{"formula": "alumohydrocalcite (CaAl2(CO3)2(OH)4·4H2O)", "xc": "r2SCAN+rVV10", "G-modulus [GPa]": 24.6, "Young's modulus [GPa]": 64.4, "lateral contraction ratio ν": 0.31, "mass per unit volume [g/cm³]": 2.32, "B [GPa]": 48.9, "Ranganathan–Ostoja-Starzewski anisotropy index": 3.0}